DFT results

When Er<sub>3</sub>Pd<sub>8</sub>Sb<sub>4</sub> (space group Fm-3m) is calculated with r²SCAN, the CIELAB lightness L* is 71, the CIELAB a* is 4, the CIE 1976 b* coordinate is 2 and the CIELAB chroma C* is 4.

We ran r2SCAN+rVV10 on SrCaS2 (space group R-3m) and found that its CBM effective mass is 0.42 m_0.

When Pd<sub>7</sub>AgSb<sub>2</sub> (space group I4/mmm) is calculated with r²SCAN, the average Bader charge of Pd is -0.21 e, the average Bader charge of Ag is 0.14 e and the average Bader charge of Sb is 0.65 e.

We ran r²SCAN on MnRh<sub>4</sub>Al<sub>3</sub> (space group I4/mmm) and found that its free-carrier plasma frequency is 4.28 eV, its √⟨v_F²⟩ is 7.83 ×10⁵ m/s, its ρ·λ is 21.4 ×10⁻¹⁶ Ω m², its minimum plasma frequency is 3.94 eV, its plasma frequency along the direction where it is highest is 4.43 eV and its ρλ product along the best axis is 20.0 ×10⁻¹⁶ Ω m².

We ran r2SCAN+rVV10 shifted to the HSE06 gap on Na2Sr3NpS6 (space group C2/m) and found that its photon energy hν at the 1 per micron onset of direct absorption is 3.03 eV, its computed absorption onset energy minus bandgap is 0.14 eV, its photon energy hν at the 10 per micron onset of direct absorption is 3.59 eV, its α<sub>direct</sub> at λ = 589 nm is 0.00 per μm and its theoretical maximum power conversion efficiency of a 0.5 μm thick solar cell from direct absorption is 3.1 %.

We ran r²SCAN on Ag7Al (space group P4/mmm) and found that its average interband ε₂ between 800 and 2500 nm is 24.

When EuCoOSe (space group P6<sub>3</sub>mc) is calculated with r²SCAN, the magnetic moment per atom is 1.00 μB/atom.

When CsInGa<sub>2</sub>Cl<sub>8</sub> (space group P-3) is calculated with HSE, the computed direct gap E<sub>g</sub>^dir is 4.48 eV and the computed energy gap including spin-orbit interaction is 4.47 eV.

We ran r²SCAN on La<sub>2</sub>B<sub>3</sub>C<sub>2</sub> (space group P2/m) and found that its rigidity modulus is 39.0 GPa, its Young's modulus is 102 GPa, its lateral contraction ratio ν is 0.31, its theoretical density is 5.32 g/cm³, its modulus of hydrostatic compression is 75.5 GPa and its universal anisotropy index A^U is 19.

When La<sub>2</sub>Pd<sub>5</sub>Si<sub>2</sub> (space group P4/mmm) is calculated with r²SCAN, the occupation n_5d per La atom is 2.1, the centroid of the occupied La 5d PDOS (E<sub>F</sub> = 0) is -2.94 eV, the occupation n_4f per La atom is 0.2, the centroid of the occupied La 4f PDOS (E<sub>F</sub> = 0) is -2.59 eV, the occupation n_4d per Pd atom is 9.3 and the centroid of the occupied Pd 4d PDOS (E<sub>F</sub> = 0) is -3.34 eV.

We ran r²SCAN on SrCu<sub>2</sub>(BO<sub>3</sub>)<sub>2</sub> (space group I-42m) and found that its average Bader charge of Sr is 1.69 e, its average Bader charge of Cu is 1.17 e, its average Bader charge of B is 2.41 e and its average Bader charge of O is -1.47 e.

We ran r2SCAN+rVV10 on Ba<sub>2</sub>InAsO (space group P2<sub>1</sub>/m) and found that its E<sub>hull</sub> is 71 meV per atom, its atomization energy per atom is 4.27 eV atom⁻¹ and its theoretical density is 5.57 g/cm³.

We ran r2SCAN+rVV10 on AgSbSe<sub>2</sub> (space group C2/c) and found that its occupation n_4d per Ag atom is 9.8, its occupied Ag 4d band center relative to the valence band maximum is -3.63 eV, its occupation n_5s per Sb atom is 1.9, its occupied Sb 5s band center relative to the valence band maximum is -8.67 eV, its occupation n_5p per Sb atom is 2.5 and its occupation n_4p per Se atom is 4.6.

We ran HSE on CsBa2Al2F11 (space group I4/mmm) and found that its computed bandgap energy is 9.47 eV.

When Li6NICl2 (space group C2/m) is calculated with HSE, the computed direct gap E<sub>g</sub>^dir is 3.73 eV, the computed energy gap including spin-orbit interaction is 3.63 eV and the computed smallest same-k valence-to-conduction gap with SOC is 3.72 eV.

When CsSr<sub>2</sub>PuO<sub>5</sub> (space group Immm) is calculated with HSE, the computed bandgap energy is 2.89 eV.